Calculated properties

At the HSE06 on r²SCAN+rVV10 geometries level, Cd-doped antipolar orthorhombic Pbca ZrO2 with 9.38% Cd on the cation sites and 4.69% charge-compensating O vacancies on the O sites (stress-free, one quasi-random Zr29Cd3O61 cell) (remark: not checked against measurements; the polar phase is strongly distorted) shows a highest filled level relative to the polar Pca21 phase's (aligned at the anions) of -0.12 eV and a lowest empty level relative to the polar Pca21 phase's (aligned at the anions) of -0.29 eV.

According to HSE06 on r²SCAN geometries, an In atom (bonded to 5 O; 3.89 Å from the defect) at an O vacancy holding one H (charge +1; as H on metal; the missing O was bonded to 3 In and 1 Zn; nearest metals Zn at 1.8 Å, In at 2.1 Å, In at 2.3 Å, In at 2.6 Å and In at 3.4 Å) in a-InZnO (In:Zn = 2:1) (remark: such values missed their lab check, which had only other elements; a learned potential made the glass) has a quadrupole coupling C_Q of ¹¹⁵In of -191 MHz.

According to r2SCAN, an In atom (bonded to 6 O; 3.88 Å from the defect) at interstitial H (charge -1; as H on metal; nearest metals In at 1.9 Å, In at 2.0 Å, In at 2.2 Å, In at 3.2 Å and Zn at 3.3 Å) in a-InZnO (In:Zn = 5:1) (remark: not checked against measurements; a learned potential made the glass; usually not the lowest form at this charge; without the cell's charged background, about 0.2 eV higher per unit of positive charge; with the core hole its sign may differ) has an initial-state In 1s binding-energy shift (relative to its element's mean in the defect-free film) of -0.29 eV and an initial-state In 1s binding-energy shift (relative to the same atom without the defect) of -0.49 eV.

According to HSE06 on r²SCAN geometries, an O atom (bonded to 2 In and 1 Ga; to 1 In and 2 Ga without the defect; 2.96 Å from the defect) at interstitial H (charge +1; as a hydroxyl; nearest metals Ga at 2.3 Å, Ga at 2.3 Å, Ga at 2.5 Å, Ga at 2.9 Å and In at 3.2 Å) in a-InGaO (In:Ga = 1:1) (remark: such values missed their lab check; a learned potential made the glass) has a quadrupole coupling C_Q of ¹⁷O of 3.58 MHz.

At the PBE0-D3(BJ)//ωB97X-D3(BJ) level, the gas-phase dissociative ionization e⁻ + SnH(vinyl) → Sn(vinyl) + H⁺ + 2 e⁻ (remark: not checked against measurements) shows a thermochemical threshold energy at 0 K of 16.15 eV.

At the PBEsol on rescaled r²SCAN geometries level, a free-standing (001) slab, 1.07 nm thick, of titanium trialuminide (I4/mmm) (D022 structure, 5 atomic layers, both faces Al-terminated, 300 K, current along [110]) (remark: not checked against measurements) shows a ballistic conductance per width (Fermi level shifted by -0.2 eV) of 5.35 G₀/nm, a ballistic conductance per width (Fermi level shifted by -0.1 eV) of 5.52 G₀/nm, a ballistic conductance per width (Fermi level shifted by +0.1 eV) of 5.09 G₀/nm and a ballistic conductance per width (Fermi level shifted by +0.2 eV) of 5.01 G₀/nm.

According to transition-state theory on ωB97M-V//r²SCAN+rVV10, the reaction O-[C5H13O2Si]* + HfCl4 → O-HfCl3* + [C5H13O2Si]Cl at a full inhibitor layer of trimethoxy(propyl)silane (bound by Si(nPr)(OMe)3 + H* → SiC5H13O2* + CH4O; 2.8 per nm²), less one molecule per cell, on amorphous SiO2 with 4.1 OH per nm² (1.45 nm² cell, gas at 10 Pa) (remark: not checked against measurements; an unconfirmed saddle; one patch of a glass that a learned potential made; the slab has a lower form; with estimated vibrations) has a log10 of the rate constant of the reaction from the adsorbed state in s⁻¹ (250 °C) of -6.5.

At the transition-state theory on PBE0-D3(BJ) with Lindemann falloff level, the gas-phase reaction cyclo[CH(SiI3)CHCHCHCH] → cyclo[CHCHCHCHCHI] + SiI2 (remark: the same calculation in ωB97M-V missed its lab check on main-group rates; the saddle lies below the separated products) shows a log10 of the rate constant in s⁻¹ (300 °C, in 100 Pa of N2) of -9.1.